When a rubidium chloride (110) (Fm-3m)/SiGe(110) (F-43m) stack is calculated with r2SCAN+rVV10, the work of separation (WoS) is 0.375 J/m², the minimum atom–atom distance between film and substrate is 2.20 Å and the interface dipole potential step ΔV is -1.97 eV. We ran r2SCAN+rVV10 on a molybdenum diselenide (0001) (P63/mmc)/calcium oxide (100) (Fm-3m) stack and found that its work of separation (WoS) is 0.404 J/m², its minimum atom–atom distance between film and substrate is 3.22 Å and its interface dipole potential step ΔV is 0.402 eV. When the rhodium(001)/monazite-structured lanthanum phosphate (010) interface is calculated with r2SCAN+rVV10 (remark: this method failed a lab check: a work of adhesion's change between two substrates), the interfacial cleavage energy is 0.860 J/m², the min(W_sep, 2γ_metal) is 0.856 J/m² and the contact angle (CA) is 136 deg. We ran r2SCAN+rVV10 on F-43m InSb(110) on P-4m2 Ga2AsP(100) [zincblende (110)] and found that its work of separation (WoS) is 0.687 J/m², its minimum atom–atom distance between film and substrate is 2.57 Å and its interface dipole potential step ΔV is -0.367 eV. We ran r2SCAN+rVV10 on an Ag2BaS2(0001) (P-3m1)/Sr3GaN3(0001) (P63/m) stack and found that its work of separation (WoS) is 1.43 J/m², its minimum atom–atom distance between film and substrate is 2.31 Å and its interface dipole potential step ΔV is 1.04 eV. When Pmc21 AlInN2(100) [wurtzite (11-20)] on Pm-3m CsBr(110) is calculated with r2SCAN+rVV10, the work of separation (WoS) is 0.443 J/m², the minimum atom–atom distance between film and substrate is 2.89 Å and the interface dipole potential step ΔV is 0.995 eV. We ran r2SCAN+rVV10 on a PdHg(110) (P4/mmm)/tungsten carbide (10-11) (P-6m2) stack and found that its work of separation (WoS) is 2.97 J/m², its minimum atom–atom distance between film and substrate is 2.21 Å and its work function of PdHg minus that of WC is 0.223 eV. We ran r2SCAN+rVV10 on a HgCdO2(100) (C2/m)/tin diselenide (0001) (P-3m1) stack and found that its work of separation (WoS) is 0.439 J/m², its minimum atom–atom distance between film and substrate is 3.01 Å and its interface dipole potential step ΔV is -0.0323 eV. We ran r2SCAN+rVV10 on a niobium nitride (10-10) (P-6m2)/SrTl(110) (Pm-3m) stack and found that its work of separation (WoS) is 1.61 J/m², its minimum atom–atom distance between film and substrate is 2.45 Å and its work function of NbN minus that of SrTl is 2.28 eV. When an osmium diantimonide (110) (Pnnm)/lanthanum aluminate (10-14) (R-3c) stack is calculated with r2SCAN+rVV10, the work of separation (WoS) is 0.640 J/m², the minimum atom–atom distance between film and substrate is 2.14 Å and the interface dipole potential step ΔV is 0.391 eV. We ran r2SCAN+rVV10 on a tungsten(110) (Im-3m)/palladium(110) (Fm-3m) stack and found that its work of separation (WoS) is 5.14 J/m², its minimum atom–atom distance between film and substrate is 2.54 Å and its work function of W minus that of Pd is 0.0837 eV. When Pbcm PbO(100) on I-42d CuInSe2(101) is calculated with r2SCAN+rVV10, the work of separation (WoS) is 0.234 J/m², the minimum atom–atom distance between film and substrate is 3.37 Å and the interface dipole potential step ΔV is -0.0809 eV. We ran r2SCAN+rVV10 on an YGa2(10-11) (P6/mmm)/AlTi4N3(0001) (P63/mmc) stack and found that its work of separation (WoS) is 3.32 J/m², its minimum atom–atom distance between film and substrate is 2.56 Å and its work function of YGa2 minus that of AlTi4N3 is -0.724 eV. When a copper(100) (Fm-3m)/zirconium tritelluride (001) (P21/m) stack is calculated with r2SCAN+rVV10, the work of separation (WoS) is 1.29 J/m², the minimum atom–atom distance between film and substrate is 2.56 Å and the work function of Cu minus that of ZrTe3 is -0.326 eV. We ran r2SCAN+rVV10 on a scandium trialuminide (100) (Pm-3m)/nickel germanide (001) (Pnma) stack and found that its work of separation (WoS) is 2.54 J/m², its minimum atom–atom distance between film and substrate is 2.42 Å and its work function of ScAl3 minus that of NiGe is -0.909 eV. We ran r2SCAN+rVV10 on R32 Ni3S2(10-11) on Ia-3 Mg3P2(100) (remark: this method failed a lab check: work of separation) and found that its work of separation (WoS) is 1.14 J/m².